DFT results

Mg3SeO2 (space group Cmc21) was studied in r²SCAN-L, where its calculated E_g equals 3.03 eV.

Within PBEsol, AgGaSTe (space group #24) is found to have a mean atomic volume of 25.0 Å3/atom.

Within PBEsol, CdGaZr4 (space group #97) is found to have an electronic density of states near the Fermi level (within about 0.2 eV) of 1.000 states/eV per atom, an isotropic shear modulus μ (Hill approximation) of 39.82 GPa, an E_Hill of 106.5 GPa, an elastic tensor component C11 of 155.8 GPa, an elastic tensor component C12 of 71.55 GPa and an elastic tensor component C13 of 97.50 GPa.

BaO8PdV2 (space group #147) was studied in r2SCAN, where its E_form equals -2.22 eV atom⁻¹.

Within PBEsol, BaO3 (space group #41) (P = 7.5 GPa) is found to have a mean atomic volume of 14.6 Å3/atom.

CsH4LiN2 (space group #6) was studied in r2SCAN, where its E_form equals -0.41 eV atom⁻¹.

Within HSE06, ordered Sc0.5In0.5N (space group #65) is found to have a calculated E_g of 2.21 eV.

O4Ra3Se2Sr3 (space group #2) was studied in PBEsol, where its electron effective mass m* equals 0.29 mₑ.

HgMgSe2 (space group Pmc21) (+3.6% biaxial strain in the (001) plane, other dimensions held) was studied in vdW-DF3-opt1, where its elastic strain energy equals 22.15 meV atom⁻¹ and its avg. in-plane stress (+ = tension) equals 3.352 GPa.

BrIS2V (space group #2) was studied in DD-PBE0+SOC, where its calculated E_g equals 1.81 eV.

L12 Pd3Ti (space group #221) (+2% equibiaxial strain in (001)) was studied in r2SCAN, where its electronic density of states near the Fermi level (within about 0.2 eV) equals 0.515 states/eV per atom, its average v_F equals 2.233 10⁵ m/s, its elastic strain energy equals 9.003 meV atom⁻¹ and its avg. in-plane stress (+ = tension) equals 4.713 GPa.

Within LDA, SrMgBiH (space group P4/nmm) is found to have a mean atomic volume of 22.7 Å3/atom.

AlLaYZn (space group #44) was studied in MACE-MPA-0 (machine-learned potential), where its mean atomic volume equals 25.2 Å3/atom.

Within PBEsol, Al3Lu4N7 (space group #160) is found to have a lowest zone-centre optic mode frequency (negative when imaginary) of 53.27 cm^-1.

Within HSE06, CdSe (space group R3m) is found to have a cell length a of 7.528 angstrom, a b of 4.347 angstrom, a unit-cell parameter c of 10.93 angstrom, a calculated density of 5.479 g/cc, a mean NN distance of 2.660 angstrom and an average distance from Se to its 4 nearest neighbors of 2.661 angstrom. In the lab, CdSe (cadmoselite, P63mc) shows a density of 5.6738 g/cm³ (X-ray density).

Within r2SCAN, ordered GaP0.25As0.75 (space group #160) is found to have a mean atomic volume of 22.1 Å3/atom.

Ge2Ta2Y (space group #139) was studied in r2SCAN, where its calculated E_g equals 0.00 eV.

Mo2Si3Ti (space group #38) (+1.5% strain along the [010] axis, no transverse cell relaxation) was studied in HSE06, where its lowest zone-centre optic mode frequency (negative when imaginary) equals 120.5 cm^-1.

Within rVV10, ordered SnS0.25Se1.75 (space group #156) is found to have an E_form of -0.32 eV atom⁻¹.

Within PBEsol, BiLu2O6Sb (space group #146) (+0.5% equibiaxial strain in (0001)) is found to have an elastic strain energy of 0.379 meV atom⁻¹ and an avg. in-plane stress (+ = tension) of 0.769 GPa.

Within r2SCAN, Ba2F2Fe2OSe2 (space group #139) is found to have an electronic density of states near the Fermi level (within about 0.2 eV) of 0.235 states/eV per atom, a spin polarization around the Fermi energy of -99.98 % and a maximum local spin moment of 3.468 Bohr magnetons.

Br2CdCl2K2 (space group #139) was studied in PBEsol, where its electron effective mass m* equals 0.44 mₑ.

Within r2SCAN, ScSn2Zr3 (space group #115) is found to have a phonon-limited in-plane resistivity ρ_ab at 300 K of 55.51 micro-ohm cm, a phonon-limited resistivity along the c axis at 300 K of 151.5 micro-ohm cm, an electron-phonon coupling constant λ of 0.501 and a conduction-electron mean free path at 300 K of 2.666 nm.

Within SCAN, Ba2PbSe4Sr (space group #10) is found to have a mean atomic volume of 33.3 Å3/atom.